| crystal | case | functional | remark | segregation energy from a substitutional site in bulk CoSi2 (negative if bound) [eV] |
|---|---|---|---|---|
| S substituting for Si at the symmetric Σ3 [11̄0] tilt grain boundary with (112) boundary plane in fluorite CoSi₂ | substituted for the most compressed Si atom, one solute atom per 1.04 nm² of grain boundary | r²SCAN | not checked against measurements | 0.10 |